Computed values

PBE run on boron monophosphide (Fm-3m, No. 225) finished: shear modulus G = 60 GPa, Young's modulus E = 160 GPa; vs experiment: BP (F-43m): shear modulus = 136 GPa, Young's modulus = 324 GPa
r2SCAN run on RbIrTe2 (R-3m) finished: V/N = 29.5 A^3/atom